First-principles data

| formula | space group | functional | c13 [GPa] | c33 [GPa] | c44 [GPa] | Hill-averaged Poisson ratio | aggregate compressional wave velocity V_P [km/s] | transverse acoustic velocity v_T in polycrystalline form [km/s] |
|---|---|---|---|---|---|---|---|---|
| rhombohedral YAlCO | R-3m | DFT (PBEsol) | 103.4 | 272.1 | 112.1 | 0.227 | 8.226 | 4.886 |